r²SCAN+rVV10 run on short-circuited RuO2(100)/Hf0.5Zr0.5O2(001)/RuO2(100) capacitor with a polar Pca2_1 film and O-terminated electrodes, 8 cation planes thick, ordered alloy, rutile RuO2 strained to fit the film, abrupt single-domain model, polarization counted from cubic fluorite, with 1/2 O removed for each outermost cation at its top interface, polarized away from the top interface (remark: not checked against measurements) finished: out-of-plane polarisation at the film centre normalised to the bulk value = 95 %